r²SCAN+rVV10 predicts that Ir(111) on ZnF2(110) (rutile structure) has an interfacial distance of 2.16 Å.